{"formula": "IrCoRhAl4", "sg": "Amm2", "xc": "PBEsol", "mean atomic volume [Å³/atom]": 14.0}
{"formula": "monoclinic V-W-Mo compound V3W6Mo2", "sg": "No. 12", "xc": "PBEsol", "mean atomic volume [Å³/atom]": 14.9}